First-principles data

When electrons as charge carriers in LiKTe (space group No. 129) is calculated with r²SCAN + spin-orbit coupling, the thermopower S with 1e+18 carriers/cm³ at room temperature is -326 μV K⁻¹, the thermopower S with 1e+19 carriers/cm³ at room temperature is -146 μV K⁻¹ and the thermopower S with 1e+20 carriers/cm³ at room temperature is -41 μV K⁻¹.
When electrons as charge carriers in SeS (space group No. 5) is calculated with HSE06 + spin-orbit coupling, the thermopower S with 1e+18 carriers/cm³ at room temperature is -534 μV K⁻¹, the thermopower S with 1e+19 carriers/cm³ at room temperature is -338 μV K⁻¹, the thermopower S with 1e+20 carriers/cm³ at room temperature is -162 μV K⁻¹ and the thermopower S with 1e+21 carriers/cm³ at room temperature is -65 μV K⁻¹.
When free holes in HgKF3 (space group No. 221) is calculated with r²SCAN + spin-orbit coupling (remark: The undoped crystal's own electrons and holes change the coefficient by 10 μV/K or more up to 10¹⁸ per cm³ at 900 K, and the second set's often at heavier doping and lower temperature too. Those values hang on the gap, and on giving electrons and holes the same relaxation time. r2SCAN usually makes a gap too narrow. HSE06 gives these bands a gap of 2.16 eV), the thermopower S with 1e+18 carriers/cm³ at room temperature is 681 μV K⁻¹, the thermopower S with 1e+19 carriers/cm³ at room temperature is 482 μV K⁻¹, the thermopower S with 1e+20 carriers/cm³ at room temperature is 284 μV K⁻¹ and the thermopower S with 1e+21 carriers/cm³ at room temperature is 92 μV K⁻¹.
When free holes in VNbBaO6 (space group No. 143) is calculated with r²SCAN + spin-orbit coupling, the thermopower S with 1e+18 carriers/cm³ at room temperature is 609 μV K⁻¹, the thermopower S with 1e+19 carriers/cm³ at room temperature is 412 μV K⁻¹, the thermopower S with 1e+20 carriers/cm³ at room temperature is 231 μV K⁻¹ and the thermopower S with 1e+21 carriers/cm³ at room temperature is 126 μV K⁻¹.